{"compound": "gaseous Os2(C5H4Me)2(CO)4 in the saturated vapor over solid Os2(C5H4Me)2(CO)4", "system": "molecular crystal, space group P21/c, 2 formula units per primitive cell, hypothetical packing copied from the Ru analogue", "method": "rev-vdW-DF2", "remark": "this method missed its lab check on differences between like compounds; melting and decomposition are ignored; this method overstates metal-organics' vapor pressures, on average over tenfold; this functional's sublimation energies depend on the pseudopotentials", "molar fraction at a saturation vapour pressure of 1 Torr": 1}
{"compound": "adsorbate-free hexagonal La2O3(0001)", "system": "N atom (bonded to H and 2 Si, and to La of the surface) of intact adsorbed SiMe3(NHSiMe3), surface coverage 0.83 nm⁻²", "method": "r²SCAN on r²SCAN+rVV10 geometries", "remark": "a little less sure, as it converged slowly", "final-state Bader charge of N, including the core-hole charge [e]": -1.57, "increase in the adsorbate's Bader electron population with the core hole (an overestimate of the charge transfer)": 0.11}
{"compound": "reaction Hf(N(CH3)2)3Cp(g) + 6 SiH2Cl2(g) → HfSi(s) + 2 SiHCl3(g) + 3 SiCl2(g) + 4 C2H4(g) + 3 HCN(g) + 7 H2(g)", "method": "optB88-vdW//rev-vdW-DF2", "remark": "this method missed its lab check, putting depositions too far uphill", "reaction energy (electronic) [eV]": 12.27, "reaction free energy ΔG(T = 200 °C, p_i = 1 bar for each gas) [eV]": 2.98, "reaction free energy ΔG(T = 300 °C, p_i = 1 bar for each gas) [eV]": 1.31, "reaction free energy ΔG(T = 400 °C, p_i = 1 bar for each gas) [eV]": -0.37}
{"compound": "bare Ir(111)", "system": "band of the antisymmetric C-H stretch of CH3 bonded to Si (6 modes per cell) at the reacting site before the step Cl* + SiMe3* → SiMe3Cl (earlier: SiMe3Cl dissociates at its bond to Cl), 1.0 nm² cell", "method": "r²SCAN+rVV10", "mean internuclear distance r of the bonds taking part in the stretch [angstrom]": 1.097, "Cartesian IFC between the bonded atoms in the bond direction [eV/Å²]": 29.4}